First-principles data

| Compound | Symmetry | System | Method | Remark | Thermopower S with 1e+18 carriers/cm³ at 900 K [μV K⁻¹] | Thermopower S with 1e+19 carriers/cm³ at 900 K [μV K⁻¹] | Thermopower S with 1e+20 carriers/cm³ at 900 K [μV K⁻¹] | Thermopower S with 1e+21 carriers/cm³ at 900 K [μV K⁻¹] |
|---|---|---|---|---|---|---|---|---|
| BNaO$_{8}$Si$_{3}$ | P$\bar{1}$, No. 2 | hole carriers | r2SCAN with spin–orbit coupling | The holes are so heavy that they may hop rather than move in bands, which the calculation assumes | 845 | 646 | 448 | 253 |
| Zr2Ni2GaSb | I-42d | holes | r2SCAN with spin–orbit coupling | The undoped crystal's own electrons and holes change the coefficient by 10 μV/K or more up to 10¹⁸ per cm³ at 600 K and up to 10²⁰ at 900 K, and the second set's often at heavier doping and lower temperature too. Those values, of which some even have their sign reversed, hang on the gap, and on giving electrons and holes the same relaxation time. HSE06 gives these bands a gap of 0.71 eV | -244 | 0 | 398 | 226 |
| trigonal selenium | P3$_{1}$21, No. 152 | hole carriers | r2SCAN with spin–orbit coupling | The undoped crystal's own electrons and holes change the coefficient by 10 μV/K or more up to 10¹⁸ per cm³ at 900 K, and the second set's often at heavier doping and lower temperature too. Those values hang on the gap, and on giving electrons and holes the same relaxation time. r2SCAN usually makes a gap too narrow. HSE06 gives these bands a gap of 1.54 eV | 648 | 527 | 329 | 134 |
| BBrO$_{3}$Pb$_{2}$ | P321, No. 150 | conduction electrons | r2SCAN with spin–orbit coupling | - | -741 | -542 | -345 | -155 |